DFT results

formula, space group, case, theory, remark, isotropic component of the ¹⁸³W hyperfine interaction [MHz]
ordered Hf0.5Zr0.5O2, "Pc, #7", "complex of substitutional yttrium on the hafnium site and substitutional tungsten on the hafnium site, polar orthorhombic phase, Hf and Zr in alternate (001) planes, charge 0, spin 1/2, about C1 symmetry, nucleus: W with 7 O at 1.89 to 2.25 Å, part of the defect and with the most spin", HSE06 hybrid DFT, "transition-metal guests' couplings missed their lab check; much of the isotropic part may be the PAW potential's error; the PAW potential made test molecules' isotropic parts too large; the orbital term is left out, and may be large; the isotropic part lacks core polarization; in a test radical the isotropic part was over 25% off the all-electron value", -174